| Compound | Space group | System | Functional | Remark | Result | expt. |
|---|---|---|---|---|---|---|
| TaTi5Rh2 | P-4m2 | - | PBEsol | - | density of states within about 0.2 eV of the Fermi level 1.305 states/eV per atom | - |
| Mg2In | Immm, no. 71 | - | LDA | - | density of states within about 0.2 eV of the Fermi level 0.347 states/eV per atom; mean Fermi velocity 11.07 10⁵ m/s | - |
| InAl3NSb3 | R3m, no. 160 | - | HSE06 | - | formation energy -0.14 eV/atom | - |
| LaAl | P21/m | - | PBEsol | - | lattice constant a 4.489 Å; lattice constant b 4.298 Å; lattice constant c 6.262 Å; density 4.890 g/cm³; mean distance to the nearest neighbour 2.938 Å; mean distance from Al to its 2 nearest neighbours 2.624 Å | LaAl (Cmcm): density 5.145 g/cm³ (X-ray density) |
| barium nickelate (BaNiO3) | P63mc, no. 186 | -1% (0001) biaxial strain | HSE06 | - | calculated band gap 3.09 eV | - |
| MgCd3S2Se2 | Fmm2, no. 42 | - | PBEsol | - | formation energy -0.78 eV/atom | - |
| LuYBi2 | C2/m, no. 12 | - | MACE-MPA-0 (machine-learned potential) | - | highest zone-centre vibration of the computed cell 143.0 cm⁻¹ | - |
| Cr2Ni | Fd-3m, no. 227 | constrained to the Cr2Ir lattice | HSE06 | - | calculated band gap 0.00 eV | - |
| Y2BiO2 | I4/mmm | +4.5% uniaxial strain along [100] | mBEEF | doubtful | energy relative to the unstrained cell 9.877 meV/atom | - |
| PdSi2 | Fm-3m, no. 225 | constrained to the NiSi2 lattice | PET-OMat-S (machine-learned potential) | without LO-TO splitting | highest zone-center phonon frequency 367 cm-1 | - |
| Sn4S7Se | R3m, no. 160 | - | PBEsol | without LO-TO splitting | highest zone-center phonon frequency 311 cm-1 | - |
| SrIrGe2 | R-3m, no. 166 | - | MACE-MPA-0 (machine-learned potential) | - | lowest optical phonon at the zone centre (negative if imaginary) 71.82 cm⁻¹ | - |
| NiAu2 | I4/mmm | - | EAM (force field) | - | shear modulus (Hill average) 36.34 GPa; Young's modulus (Hill average) 101.1 GPa; elastic constant C11 211.3 GPa; elastic constant C12 116.2 GPa; elastic constant C13 143.2 GPa; elastic constant C33 163.3 GPa | - |
| AgCdIrH6 | F-43m, no. 216 | - | LDA (VWN) | - | hole mass (harmonic mean over directions) 0.840 m_e | - |
| TaVSi2SbP | P4mm, no. 99 | - | PBEsol+DMFT | - | largest lasting moment of a d shell in the paramagnet 0.133 μB; largest instantaneous moment of a d shell 1.816 μB; mass enhancement of the quasiparticles 1.120 | - |
| CaMgS2 | Cmcm | - | SevenNet-0+D3(BJ) (machine-learned potential) | - | formation energy -1.85 eV/atom | - |
| Li2Ga2Se3Te | C2, no. 5 | -2% (010) biaxial strain | PET-OMat-S (machine-learned potential) | - | energy relative to the unstrained cell 3.387 meV/atom; mean in-plane stress, positive in tension -1.088 GPa | - |
| K3AuC4N4 | R3c, no. 161 | - | r2SCAN | - | lattice constant a 9.902 Å; lattice constant c 17.05 Å; density 2.879 g/cm³; mean distance to the nearest neighbour 1.650 Å | - |
| KRb3H4Po4 | Imm2, no. 44 | - | HISS | doubtful | calculated band gap 0.65 eV | - |
| A15 Mo3Pt | - | - | PBEsol | - | formation energy -0.12 eV/atom | - |
| MoSi2-type Ti2Pd | I4/mmm, no. 139 | - | HSE06 | without LO-TO splitting | highest zone-center phonon frequency 327 cm-1 | - |
| Ag2AlBS4 | I-4 | - | r2SCAN | - | density 4.250 g/cm³; mean distance to the nearest neighbour 2.137 Å; lattice constant a 5.589 Å; lattice constant c 9.549 Å; mean distance from the Al site to its 4 nearest neighbours 2.265 Å | - |
| stannite Cu2HgGeS4 | I-42m, no. 121 | +1% (110) biaxial strain | r2SCAN | - | strain normal to the (110) plane -0.788 % | - |
| Ir2Ni | P-3m1, no. 164 | +1% strain applied along the [11-20] axis | r2SCAN | - | lowest optical phonon at the zone centre (negative if imaginary) 94.06 cm⁻¹ | - |
| L12 Ni3Fe | - | +2.4% (001) biaxial strain | HSE06 | - | density of states within about 0.2 eV of the Fermi level 0.167 states/eV per atom; spin polarisation near the Fermi level 19.40 %; largest spin moment on one atom 3.574 μB; energy relative to the unstrained cell 8.568 meV/atom; mean in-plane stress, positive in tension 4.771 GPa | unstrained Fe0.25Ni0.75 (Pm-3m): ordered moment 3.1 μB (single crystal, for Fe, 300 K, atomically ordered, neutron scattering) |
| MnAu2 | I4/mmm | on the lattice of TiAu2 | HSE06 | without LO-TO splitting | highest zone-center phonon frequency 178 cm-1 | - |
| SrGaScS4 | P4/nbm, no. 125 | - | HSE06 | without LO-TO splitting | highest zone-center phonon frequency 424 cm-1 | - |
| Cd4Zn3S5Te2 | R3m, no. 160 | - | r2SCAN+rVV10 | - | volume 24.9 Å³/atom | - |
| BaPtCu | P-6m2, no. 187 | - | PBEsol | - | volume 23.8 Å³/atom | - |
| Hf3Zr3AuSn | R3, no. 146 | - | PBEsol | - | longitudinal speed of sound in a polycrystal 4.352 km/s; transverse speed of sound in a polycrystal 2.450 km/s; elastic Debye temperature 296.5 K | - |
| Cd2SSe | P3m1, no. 156 | - | PET-MAD-S 1.6 (machine-learned potential) | - | formation energy -0.79 eV/atom | - |
| Mg3SSe2 | Immm, no. 71 | - | HSE06+BSE | - | refractive index at 589 nm with excitons 2.668 | - |